[scalar-relativistic MP2] an isolated pair of neutral Cl and Os atoms, lowest electronic state found, classical scattering by the repulsive part of the potential, by centre-of-mass energy (remark: not checked against measurements): momentum-transfer cross section at 100 eV = 4.01 Å², momentum-transfer cross section at 300 eV = 2.56 Å²